Computed values

Formula; Symmetry; Functional; Remark; Energy of mixing ΔE_mix (reference states: CdHgSSe and PbHgSSe, both in space group P3m1) [meV per atom]
Cd2PbHg3S3Se3; P31m; GGA-PBEsol; doubtful: it includes the strain energy of another functional's geometry; -5.892